Calculated properties

When Cd(IO3)2 in P21 is calculated with r2SCAN, the electronic part of the relative permittivity (εel) is 3.72, the lowest optical phonon frequency ω_opt(Γ) is 54 1/cm, the highest zone-centre vibrational frequency including the LO shift is 831 1/cm and the mean wavenumber of the polar vibrational modes is 143 1/cm.
When SiHBr in P2_1/m is calculated with HSE06, the calculated minimum direct band gap is 2.88 eV.
When TiSnO4 in Pnc2 is calculated with HSE06, the calculated energy band gap is 4.71 eV.
We ran r2SCAN on LaI in R-3m and found that its ρph(300 K) along the best-conducting direction (r2SCAN) is 27.47 μΩ·cm, its resistivity ratio of the least conductive to the most conductive direction at the r2SCAN level is 8.84, its ρph(77 K) from Ziman's formula with r2SCAN is 8.64 μΩ·cm, its phonon-limited (1/ρ)(dρ/dT) at T = 300 K from r2SCAN is 0.34 % per K, its Drude momentum relaxation time at T = 300 K calculated with r²SCAN is 12.5 fs and its intraband plasma energy at the r2SCAN level is 3.17 eV.